When the reaction O-WF5* + H2Se → O-WF4(SeH)* + HF (co-reactant's ligand exchange; following O-H* + WF6 → O-WF5* + HF; the grafted W is bonded to one O of the surface) on α-cristobalite SiO2(101) surface with 4.9 single silanol groups/nm² (simulation cell of area 1.63 nm²) is calculated with HSE06-D3(BJ)//r2SCAN+rVV10, the slab LUMO energy relative to vacuum after the reaction step (any gaseous product removed) is -4.90 eV.

We ran r2SCAN ΔSCF on a Ga atom (neighbours O at 1.87, 1.89 and 1.94 Å; H at 1.54 Å; nearest metal Ga at 3.04 Å; 1.54 Å from the defect) at an O vacancy with one H 2.0 Å away (charge -1; as H on metal; the missing O was bonded to 3 Ga; the metals nearest to the vacant site are Ga at 1.2 Å, Ga at 1.5 Å, Ga at 2.9 Å, Ga at 3.3 Å and Ga at 3.5 Å) in amorphous oxide of Ga and Zn in the atomic ratio 5:1 (remark: not checked against measurements; a learned potential made the glass; metals trap two of the electrons; includes a lasting rearrangement of the glass; without the cell's charged background, about 0.2 eV higher per unit of positive charge) and found that its EB(Ga 2p) − ⟨EB(Ga 2p, defect-free film)⟩ is -0.07 eV.

We ran HSE06 ΔSCF on r2SCAN+rVV10 geometries on a surface In atom (bonded to 5 O, and to S of the adsorbate; 1.4 Å below the adsorbate-free surface's top heavy atom; one of 2 alike) beside the adsorbed product of the step OH* + H2S → SH* + H2O on In2O3(111) (bixbyite, hydroxylated, bridging OH: 3.4 nm⁻²) (adsorption density 0.56 nm⁻²) (remark: its lab check passed, but had no case like this; its calibration, in a metal, may not carry over; the product may have lower forms) and found that its In 3d5/2 BE (vs. E_vac of the adsorbate-free surface, one-point calibration to experiment) is 448.46 eV.

When substitutional Si on the As site in Al8SbAs7 (#216) (ordered alloy, 4-fold Al-coordinated 4b site, mean host bond length 2.48 Å, pure-element chemical potentials) is calculated with hybrid DFT (HSE06) (remark: not checked against measurements), the ΔHf (EF = E_VBM + Eg/2) is 1.89 eV, the favoured charge state with the Fermi energy at the middle of the band gap is -1 e and the formation energy (charge -1, Fermi level at VBM) is 2.72 eV.

We ran HSE06 on r2SCAN geometries on a Ga atom (neighbours O at 1.86, 1.88, 1.89, 1.97 and 1.98 Å; nearest metal Ga at 2.88 Å; 3.97 Å from the defect) at an O vacancy (charge +2; the missing O was bonded to 2 In and 1 Ga; nearest metals In at 2.1 Å, In at 2.7 Å, Ga at 3.0 Å, Ga at 3.0 Å and Ga at 3.2 Å) in amorphous oxide of In and Ga in the atomic ratio 1:1 (remark: such values missed their lab check; a learned potential made the glass; includes a lasting rearrangement of the glass) and found that its quadrupole interaction constant C_Q of the ⁷¹Ga nucleus is 11.6 MHz and its EFG asymmetry parameter η is 0.85.

We ran r2SCAN+rVV10 on the etch step *ZrF3 + HF(g) → *ZrF3-F + H (on 1 F) (HF splitting its H-F bond; once the site has reacted with 3 HF) on pristine monoclinic ZrO2(001) (in-plane cell area of 1.07 nm²) (remark: not checked against measurements; other bonds change too; the product isn't quite the equation's; the surface is metastable, as it has a lower form) and found that its reverse barrier height is 0.42 eV.

When the H-S pair (H_i–S_O) in baddeleyite-type HfO2 (O site with Hf coordination number 3 and average bond distance 2.08 Å, supercell moment 1 μB for charge +2, 0 μB for charge +1) is calculated with HISS (remark: it has rearranged away from the named sites; one charge is never the lowest (negative U); the host also self-traps holes; such values missed their lab check), the full width at half maximum of the emission band at 0 K for hole capture at charge +1 is 0.49 eV.

When an interstitial H atom close to the interface of a-Al2O3 with bixbyite-type In2O3(001) (2.6 Å into the bixbyite In2O3 from interface 2, bonded to 1 O at charge +1, bonded to 1 Al + 1 In at charge -1) is calculated with hybrid DFT (HSE06) (remark: one site in one model; one charge is only metastable; this method missed its lab check; includes rebonding), the vertical level above valence band of bixbyite In2O3 (charge 0 to +1) is 0.39 eV, the reorganization energy in the final charge state, q = 0 → +1 is 5.01 eV and the ΔQ (+1/0) is 7.6 amu^½ Å.

We ran DFT (PBEsol) on an ordered alloy formed by replacing 1 out of every 16 Ge atoms with P in Ge (#227) (electrically neutral R3m cell of Ge15P, tensile test along [111], fully relaxed apart from the imposed strain) (remark: not checked against measurements; earlier instabilities weren't tested) and found that its ideal tensile strength σ_ideal at the first Cauchy stress maximum is 11.9 GPa, its engineering tensile strain at peak stress is 17.5 % and its relative change in theoretical tensile strength σth vs. the pure host is -12.4 %.

We ran DFT (r2SCAN) on a Ga atom (bonded to 5 O; 3.14 Å from the defect) at an O vacancy (charge +2; the missing O was bonded to 1 In and 2 Ga; nearest metals Ga at 2.4 Å, Ga at 2.6 Å, In at 2.6 Å, In at 3.0 Å and Ga at 3.1 Å) in amorphous oxide of In and Ga in the atomic ratio 1:5 (remark: not checked against measurements; a learned potential made the glass; includes a lasting rearrangement of the glass; without the cell's charged background, about 0.2 eV higher per unit of positive charge; with the core hole its sign may differ) and found that its initial-state Ga 1s core-level binding energy shift relative to the Ga average in the defect-free film is 0.01 eV and its initial-state contribution to the Ga 1s binding energy shift, referenced to the same atom with no defect present is -0.01 eV.

We ran HISS on a Ga vacancy decorated with H near the interface of an Al2O3 overlayer on GaN(0001) (depth 0.8 Å in the GaN, Ga-polar (0001) face against Al2O3, interface 1) (remark: one site in one model; a broken-symmetry spin state; not checked against measurements) and found that its energy gain on capture of a free H atom (positive if bound) without change of the charge state 0 is 4.91 eV.

We ran PBEsol on r2SCAN geometries on K_W substitutional defect in amorphous W39Si23N38 (mean value over the sites sampled) (remark: not checked against measurements; a learned potential made the glass; some hops differ from the host atom's; only 2 sites gave a value; sites were chosen for an easy hop of the host's atom) and found that its binding energy to a neighboring W vacancy (positive = attractive) is 0.07 eV.

When a Zn atom (with a share of the trapped electrons; neighbours O at 1.95 and 1.95 Å; nearest metal In at 2.60 Å; 4.07 Å from the defect) at interstitial H (charge -1; as a hydroxyl; nearest metals Zn at 2.5 Å, Zn at 2.5 Å, Zn at 2.6 Å, Zn at 2.7 Å and In at 2.9 Å) in amorphous oxide of In and Zn in the atomic ratio 1:5 is calculated with DFT (r2SCAN) (remark: such values missed their lab check; a learned potential made the glass; it may ionize in a larger cell; metals trap two of the electrons, and in HSE06 such forms are almost never as stable as charge +1; includes a lasting rearrangement of the glass), the zinc-67 quadrupolar coupling C_Q is 38.4 MHz and the EFG asymmetry parameter η is 0.48.

We ran HSE06 (partly with r2SCAN force constants) + T-matrix and Boltzmann transport on interstitial Co in 3C-SiC (F-43m) (charge -1, no free-carrier scattering, 1e20 defects/cm³) (remark: the same calculation in r2SCAN missed its lab check on dopants that give free carriers; the defect's scattering is probably a little low) and found that its average inverse phonon lifetime due to defects at 2 THz is 0.44 ns⁻¹, its average inverse phonon lifetime due to defects at 3 THz is 3.4 ns⁻¹, its average inverse phonon lifetime due to defects at 4 THz is 23 ns⁻¹, its average inverse phonon lifetime due to defects at 6 THz is 330 ns⁻¹, its average inverse phonon lifetime due to defects at 8 THz is 83 ns⁻¹ and its average inverse phonon lifetime due to defects at 12 THz is 50 ns⁻¹.

We ran HSE06-D3(BJ)//r2SCAN+rVV10 on the etch reaction MnCl2(s) + 2 Hacnac(g) → Mn(acnac)2(g) + 2 HCl(g) (acnac = 4-iminopent-2-en-2-olate) of bulk MnCl2 (R-3m) (remark: only r2SCAN+rVV10 has a lab check's verdict; a structure isn't fully relaxed; another spin state is close in energy) and found that its net reaction energy per atom removed is 3.22 eV.

We ran DD-r2SCAN on the Pt-C pair (Pt_Si–C_Si) in Si (energetically preferred configuration in each charge state) and found that its trap level Et − Ev (0/1−) is 0.91 eV, its shift per unit pressure of the (0/-1) defect level measured from the valence band edge, ET − EV is 2 meV/GPa and its d(EC − ET)/dp, 0/-1 level is -19 meV/GPa.

We ran DFT (r2SCAN) on an O atom (bonded to 3 Ga; 2.24 Å from the defect) at interstitial H (charge -1; as a hydroxyl; nearest metals Ga at 2.5 Å, In at 2.7 Å, In at 3.0 Å, Ga at 3.1 Å and Zn at 3.1 Å) in amorphous mixed oxide of indium, gallium and zinc in the atomic proportions 1:2:1 (remark: not checked against measurements; a learned potential made the glass; it may ionize in a larger cell; metals trap two of the electrons, and in HSE06 such forms are almost never as stable as charge +1; without the cell's charged background, about 0.2 eV higher per unit of positive charge; with the core hole its sign may differ) and found that its initial-state O 1s core-level binding energy shift relative to the O average in the defect-free film is 0.29 eV and its initial-state contribution to the O 1s binding energy shift, referenced to the same atom with no defect present is 0.20 eV.

We ran hybrid DFT (HSE06) on hydrogen interstitial in melt-quenched amorphous InGaZnO4 (270 K/ps) (simulation cell of 168 atoms, sample ID 8, Fermi level at the conduction band bottom, energies vs. ½H2) (remark: a learned potential made the glass; the activation energy is too high, to judge by measurements) and found that its combined formation (lowest) and long-range migration energy, E_f + Eb, in the +1 charge state is 0.06 eV.

We ran transition-state theory on r2SCAN+rVV10 on the reaction Si-H + HCl → Si-Cl + H2 of one molecule with one Si-H bond in amorphous SiCN:H dielectric whose H atomic fraction is 21% (represented by Si46N32C26H28) (single 1.5 Å bond chosen as typical, d(Si–H) = 1.50 Å and d(Si–C) = 1.78, 1.82, 1.97 Å at the attacked Si, leaving H coordinated to 1 Si) (remark: not checked against measurements; the glass is a bond-switching model; other bonds change too; this glass's gap and easiest reactions may be those of defects; may be several orders of magnitude too high; no tunnelling or back reaction) and found that its log10 of the reaction rate constant k in s⁻¹ at 25 °C, starting from the molecular precursor state beside the bond is -11.5 and its log₁₀ of the pseudo-first-order rate constant per bond in s⁻¹, in equilibrium with gas at 1 bar and 25 °C is -11.5.

We ran DFT (r2SCAN) on an O atom (bonded to 3 In and 1 Zn; 3.31 Å from the defect) at an O vacancy (charge +2; the missing O was bonded to 2 In and 1 Ga; nearest metals In at 2.5 Å, Ga at 2.6 Å, In at 2.6 Å, In at 3.2 Å and In at 3.5 Å) in amorphous mixed oxide of indium, gallium and zinc in the atomic proportions 4:1:1 (remark: not checked against measurements; a learned potential made the glass; without the cell's charged background, about 0.2 eV higher per unit of positive charge; with the core hole its sign may differ) and found that its initial-state O 1s core-level binding energy shift relative to the O average in the defect-free film is 0.11 eV and its initial-state contribution to the O 1s binding energy shift, referenced to the same atom with no defect present is -0.04 eV.

When a surface Ir atom (bonded to 9 Ir, and to C and W of the adsorbate; 0.2 Å above the adsorbate-free surface's top heavy atom; one of 2 alike) beside the adsorbed product of the step W(CO)6 → W(CO)5* + CO* on bare Ir(111) (coverage 0.98 per nm²) is calculated with PBEsol ΔSCF on r2SCAN+rVV10 geometries (remark: its lab check passed, but had no case like this; the product may have lower forms), the Ir 4f7/2 core-level binding energy relative to EF (calibrated against one experimental peak) is 60.60 eV and the Ir 4f7/2 BE shift from the substrate signal is -0.21 eV.

When the ligand transfer F* + SiCl4 → Cl* + SiFCl3, which hands Cl to a top Al atom (originally bonded to 5 F) on α-AlF3(01-12) at its fivefold site (1.92 nm² cell) is calculated with r2SCAN+rVV10 (remark: not checked against measurements; the ligand ends on another atom), the energy of the separated products relative to the most strongly bound state found is 1.18 eV.

We ran r2SCAN-D4/SMD//B3LYP-D4 on the aqueous cleavage of the Ge-Ge bond of Ge(GeH3)(OH)2-GeH3 (a cluster model of germanium) by OH⁻ (4 further explicit waters, etchant at 1 mol/L, associative path) (remark: this method missed its lab check) and found that its G(reactant complex) − G(separated reactants) at 25 °C is -2.9 kJ/mol, its Gibbs free energy of the first transition state (Ge-O bond formation and H transfer) relative to the separated reactants at 25 °C is 23.5 kJ/mol, its ΔG for forming the first intermediate, an adduct, from the separate reactants at 25 °C is 22.6 kJ/mol, its relative Gibbs energy of TS2 (Ge-Ge cleavage, 25 °C, separated reactants = 0) is 54.1 kJ/mol, its G(INT2) − G(separated reactants) at 25 °C (bond broken, new group on the center) is 43.5 kJ/mol and its Gibbs free energy of TS3 (H transfer) relative to the separated reactants at 25 °C is 52.0 kJ/mol.

When randomly distributed substitutional N on Cu sites in CuAl (#12) (6.0 defects per 100 lattice sites, i.e. 12% of the Cu sublattice) is calculated with DFT (PBEsol) (remark: the lattice partly rebuilt itself on relaxing), the g(EF), electronic density of states per atom at the Fermi level is 0.25 states/(eV atom).